DFT results

CuMo₅Nb₆ [Immm] | r²SCAN | mean net atomic charge of Nb from Bader analysis: 0.63 e | mean net atomic charge of Mo from Bader analysis: -0.61 e | mean net atomic charge of Cu from Bader analysis: -0.72 e
Au₃BaSn₄ [P4/mmm] | r²SCAN | mean net atomic charge of Ba from Bader analysis: 1.34 e | mean net atomic charge of Au from Bader analysis: -0.97 e | mean net atomic charge of Sn from Bader analysis: 0.39 e